First-principles data

Calculations on an O atom (bonded to 3 In and 1 Ga; 3.25 Å from the defect) at an O vacancy holding one H (charge +1; as H on metal; the missing O was bonded to 2 In and 1 Ga; nearest metals Ga at 1.9 Å, In at 2.0 Å, In at 2.4 Å, Ga at 3.3 Å and Zn at 3.4 Å) in amorphous InGaZnO4 (cooled at 3 K/ps) with HSE06 on r2SCAN geometries (remark: such values missed their lab check; a learned potential made the glass) yield a quadrupole coupling C_Q of ¹⁷O of 4.87 MHz.
With LAK on r2SCAN geometries, we obtain for an O atom (bonded to 3 Ga at 1.86 to 1.93 Å) in glassy Ga₂O₃ (quenched, defect-free, sample ID 4) (remark: such values missed their lab check; a learned potential made the glass) a quadrupole coupling C_Q of ¹⁷O of 5.49 MHz.
Calculations on an O atom (bonded to 3 In and 1 Zn; 2.66 Å from the defect) at interstitial H (charge -1; as H on metal; nearest metals In at 1.9 Å, In at 1.9 Å, In at 2.9 Å, Zn at 3.3 Å and Ga at 3.4 Å) in In-Ga-Zn oxide (amorphous, 2:1:1 metal atomic ratio) with LAK on r2SCAN geometries (remark: such values missed their lab check; a learned potential made the glass; usually not the lowest form at this charge; the sign means little, as η is near 1) yield a quadrupole coupling C_Q of ¹⁷O of -2.51 MHz.
Calculations on an O atom (neighbours Ga at 1.89 Å (which has 4 O), Ga at 1.91 Å (4 O), Ga at 1.96 Å (5 O); 2.47 Å from the defect) at an O vacancy (charge +2; the missing O was bonded to 3 Ga; nearest metals Ga at 2.2 Å, Ga at 2.2 Å, Ga at 2.8 Å, Ga at 3.3 Å and Zn at 3.4 Å) in amorphous Ga-Zn oxide (Ga:Zn = 2:1) with DFT-r2SCAN (remark: such values missed their lab check; a learned potential made the glass; includes a lasting rearrangement of the glass; the sign means little, as η is near 1) yield a quadrupole coupling C_Q of ¹⁷O of 5.23 MHz and a field-gradient asymmetry η of 0.85.
Calculations on an O atom (bonded to 1 In and 3 Zn; 2.91 Å from the defect) at an O vacancy holding one H (charge -1; as H on metal; the missing O was bonded to 4 Zn; nearest metals Zn at 1.5 Å, Zn at 1.7 Å, In at 2.1 Å, Zn at 2.7 Å and Zn at 3.3 Å) in amorphous In-Ga-Zn oxide (In:Ga:Zn = 1:1:4) with LAK on r2SCAN geometries (remark: such values missed their lab check; a learned potential made the glass; it may ionize in a larger cell; metals trap two of the electrons, and in HSE06 such forms are almost never as stable as charge +1; the sign means little, as η is near 1) yield a quadrupole coupling C_Q of ¹⁷O of -2.70 MHz.
With DFT-r2SCAN, we obtain for an O atom (bonded to 3 In and 1 Ga at 1.96 to 2.22 Å) in In-Ga-Zn oxide (amorphous, 2:2:1 metal atomic ratio) (quenched, defect-free, sample ID 7) (remark: such values missed their lab check; a learned potential made the glass; the sign means little, as η is near 1) a quadrupole coupling C_Q of ¹⁷O of 1.95 MHz and a field-gradient asymmetry η of 0.96.
With HSE06 on r2SCAN geometries, we obtain for an O atom (bonded to 4 In; 3.03 Å from the defect) at an O vacancy holding one H (charge +1; as H on metal; the missing O was bonded to 3 In; nearest metals In at 1.8 Å, In at 2.2 Å, In at 2.3 Å, In at 3.2 Å and In at 3.6 Å) in amorphous In-Ga-Zn oxide (In:Ga:Zn = 10:1:1) (remark: such values missed their lab check; a learned potential made the glass) a quadrupole coupling C_Q of ¹⁷O of -1.41 MHz.
With LAK on r2SCAN geometries, we obtain for an O atom (bonded to 1 In, 2 Ga and 1 Zn; 2.99 Å from the defect) at an O vacancy holding one H (charge -1; as H on metal; the missing O was bonded to 1 Ga and 2 Zn; nearest metals Ga at 1.5 Å, Zn at 1.7 Å, Zn at 1.8 Å, Zn at 2.7 Å and Ga at 3.3 Å) in In-Ga-Zn oxide (amorphous, 1:3:6 metal atomic ratio) (remark: such values missed their lab check; a learned potential made the glass; metals trap two of the electrons, and in HSE06 such forms are almost never as stable as charge +1) a quadrupole coupling C_Q of ¹⁷O of 3.58 MHz.
Calculations on an O atom (bonded to 3 Ga; 2.98 Å from the defect) at an O vacancy (charge 0; the missing O was bonded to 2 Ga and 1 Zn; nearest metals Ga at 1.5 Å, Ga at 1.6 Å, Zn at 2.1 Å, Zn at 3.4 Å and Ga at 3.5 Å) in In-Ga-Zn oxide (amorphous, 1:2:1 metal atomic ratio) with HSE06 on r2SCAN geometries (remark: such values missed their lab check; a learned potential made the glass) yield a quadrupole coupling C_Q of ¹⁷O of 4.50 MHz.
With r2SCAN with semicore states, we obtain for an O atom (bonded to 2 In and 2 Zn at 1.89 to 2.15 Å) in a-InZnO (In:Zn = 1:1) (quenched, defect-free, sample ID 4) (remark: such values missed their lab check; a learned potential made the glass) a quadrupole coupling C_Q of ¹⁷O of 1.61 MHz.